{"compound": "MoTeSe", "space_group": "P6₃mc", "method": "r²SCAN+rVV10", "bulk modulus [GPa]": 46}
{"compound": "La₃BiTe₃", "space_group": "P2₁3", "method": "r²SCAN+rVV10", "bulk modulus [GPa]": 55}
{"compound": "Mn₈Pt₇Be", "space_group": "I4/mmm", "method": "r2SCAN", "bulk modulus [GPa]": 163}
{"compound": "CoNi3GaGe3", "space_group": "R3", "method": "r2SCAN", "bulk modulus [GPa]": 160}
{"compound": "K₃Na₃Sb₂O₈", "space_group": "P2", "method": "PBEsol", "bulk modulus [GPa]": 64}
{"compound": "Ta2Fe3AlSb", "space_group": "Pnma", "method": "r2SCAN", "bulk modulus [GPa]": 209}
{"compound": "Hf₃P₂S₂", "space_group": "Cmmm", "method": "PBEsol", "bulk modulus [GPa]": 108}
{"compound": "cubic Zn₂Ti₃O₈", "method": "r2SCAN", "bulk modulus [GPa]": 140}
{"compound": "CaTi₂O₅", "space_group": "Cmcm", "method": "r2SCAN", "bulk modulus [GPa]": 149}
{"compound": "PdAu₃Re₄N₈", "space_group": "P6₃/mmc", "method": "r2SCAN", "bulk modulus [GPa]": 278}
{"compound": "YAl₃C₃", "space_group": "P6₃/mmc", "method": "r2SCAN", "bulk modulus [GPa]": 168}
{"compound": "Rb2CdZnH2Te2", "space_group": "P21/m", "method": "r²SCAN+rVV10", "bulk modulus [GPa]": 14}
{"compound": "Tm₈Ru₃Pt₂₁", "space_group": "Fm3̄m", "method": "r2SCAN", "bulk modulus [GPa]": 195}
{"compound": "Al₈C₃N₄", "space_group": "Cm", "method": "r2SCAN", "bulk modulus [GPa]": 186}
{"compound": "Hf₄Zr₂Sn₃N₄", "space_group": "P6̄m2", "method": "r2SCAN", "bulk modulus [GPa]": 153}
{"compound": "PrLuO2I2", "space_group": "P4mm", "method": "r2SCAN", "bulk modulus [GPa]": 27}
{"compound": "Rb₈Sr₈BiV₇O₃₂", "space_group": "P1", "method": "r2SCAN", "bulk modulus [GPa]": 58}
{"compound": "WPt₃", "space_group": "C2/m", "method": "r2SCAN", "bulk modulus [GPa]": 299}
{"compound": "MgZnHfO₄", "space_group": "P4₁22", "method": "r2SCAN", "bulk modulus [GPa]": 156}
{"compound": "FeNiIn", "space_group": "F4̄3m", "method": "r2SCAN", "bulk modulus [GPa]": 116}
{"compound": "α-cristobalite GeO₂", "space_group": "P4₁2₁2", "experimental value": "GeO2 (rutile type, P42/mnm): bulk modulus 250 GPa", "method": "r2SCAN", "bulk modulus [GPa]": 20}
{"compound": "BiMnSbSeS₃", "space_group": "Cmc2₁", "method": "r²SCAN+rVV10", "bulk modulus [GPa]": 33}
{"compound": "Rh₂PtGe₃", "space_group": "Pnma", "method": "r2SCAN", "bulk modulus [GPa]": 173}
{"compound": "C15 ZrFe₂", "experimental value": "bulk modulus 148.2 GPa (C15 Laves, polycrystal, corrected for porosity, ultrasonic pulse-echo)", "method": "PBEsol", "bulk modulus [GPa]": 175}